r²SCAN-L gives substitutional Fe on the Pt site (FePt) in L12 Pt3Ag (1 in 24) a N(E) within ~0.4 eV of E_F of 0.831 states/eV per atom, a spin polarization around the Fermi energy of -0.93 %, a net spin magnetic moment per cell of 4.553 μB and a maximum local spin moment of 3.319 μB.